First-principles data

Formula & Space group & Method & Remark & Optical absorption edge at 1 μm⁻¹ (direct transitions only) [eV] & Theoretical absorption onset energy minus bandgap [eV] & Optical absorption edge at 10 μm⁻¹ (direct transitions only) [eV] & α$_{direct}$ at λ = 589 nm [per μm] & Ideal solar conversion efficiency of a 0.5 micron thick PV cell without phonon-assisted absorption [%] \\
\hline
NaPO$_{2}$F$_{2}$ & P$\bar{1}$, triclinic & r2SCAN shifted to the HSE06 gap & - & 7.82 & 0.60 & 9.27 & 0.00 & 0.0 \\
Li2CuO2 & Immm & r2SCAN shifted to the HSE06 gap & - & 3.95 & 0.48 & 3.95 & 0.00 & 0.0 \\
TaBi$_{2}$YO$_{7}$ & Imma, orthorhombic & r2SCAN shifted to the HSE06 gap & - & 3.66 & 0.29 & 4.18 & 0.00 & 0.8 \\
BaCoP2O7 & P-1 & r2SCAN+U shifted to the HSE06 gap & - & 5.30 & 0.33 & 6.49 & 0.00 & 0.0 \\
K2HgBr4 & Pbam & r2SCAN+rVV10 shifted to the HSE06 gap & - & 3.52 & 0.61 & 3.78 & 0.00 & 1.3 \\
AlMn$_{3}$KO$_{8}$ & Cm, monoclinic & r2SCAN+U shifted to the HSE06 gap & - & 3.33 & 0.02 & 3.71 & 0.00 & 1.9 \\
C$_{14}$H$_{10}$ClNO$_{2}$ & P$\bar{1}$, triclinic & r2SCAN+rVV10 shifted to the HSE06 gap & - & 4.74 & 0.03 & 4.89 & 0.00 & 0.0 \\
C$_{8}$H$_{34}$Co$_{4}$N$_{4}$O$_{18}$P$_{6}$ & P$\bar{1}$, triclinic & r2SCAN+rVV10 shifted to the HSE06 gap & - & 5.21 & 0.00 & 7.91 & 0.00 & 0.0 \\
NaHoP2O7 & P21/c & r2SCAN shifted to the HSE06 gap & 4f levels left out & 8.29 & 0.96 & 8.62 & 0.00 & 0.0 \\
ZnCsI$_{3}$ & Cmc2$_{1}$, orthorhombic & r2SCAN shifted to the HSE06 gap + spin-orbit coupling & - & 3.85 & 0.05 & 4.42 & 0.00 & 0.2 \\
GdSeO$_{3}$Br & Pnma, orthorhombic & r2SCAN shifted to the HSE06 gap & - & 5.60 & 0.06 & 5.90 & 0.00 & 0.0 \\
PbCsBr$_{2}$Cl & Cmcm, orthorhombic & r2SCAN shifted to the HSE06 gap + spin-orbit coupling & - & 3.19 & 0.14 & 3.55 & 0.00 & 2.7 \\
CrCoF$_{5}$ & Immm, orthorhombic & r2SCAN+U shifted to the HSE06 gap & - & 5.56 & 0.64 & 6.40 & 0.00 & 0.0 \\
Ga$_{2}$FeS$_{4}$ & I$\bar{4}$2m, tetragonal & r2SCAN shifted to the HSE06 gap & - & 2.99 & 0.25 & 3.51 & 0.00 & 3.9 \\
NbMg$_{2}$LaN$_{4}$ & Pmn2$_{1}$, orthorhombic & r2SCAN shifted to the HSE06 gap & - & 4.05 & 0.54 & 4.33 & 0.00 & 0.0 \\
BaSbF$_{5}$ & Pbcm, orthorhombic & r2SCAN shifted to the HSE06 gap & - & 6.47 & 0.33 & 6.57 & 0.00 & 0.0 \\